monoclinic ordered Hf0.5Zr0.5Cl4 (P2, monoclinic)
functional: PET-OMat-S+D3(BJ) (machine-learned potential)
incompressibility: 11 GPa

monoclinic Fe2RuCo3Ni6 (Cm, monoclinic)
functional: MACE-MPA-0 (machine-learned potential)
incompressibility: 187 GPa

Ni3Al2Sb2 (Cm)
functional: PET-OMat-S (machine-learned potential)
incompressibility: 114 GPa

tetragonal Mo3WPt6Au6 (I4mm, tetragonal)
functional: EAM (force field)
incompressibility: 173 GPa